Task: estimate the DFT (PBEsol) result for Al1 La2 O6 Sc1 (P4/mmm, no. 123).
Answer: calculated band gap 2.94 eV

In experiments on BP (adamantine, F-43m), the band gap is 2.0 eV (300 K).
Task: estimate the DFT (PBEsol) result for BP (P-6m2).
Answer: calculated band gap 0.00 eV

Q: What does PBE0 give for ordered Sn0.25Si0.25Ge0.5 (Cm, no. 8) (under biaxial strain of +2% in the (001) plane)?
A: The calculated band gap is 1.15 eV.

Task: estimate the DFT (PBEsol) result for Hf1 O5 W1 (Pm, no. 6) (under biaxial strain of -2% in the (001) plane).
Answer: calculated band gap 0.59 eV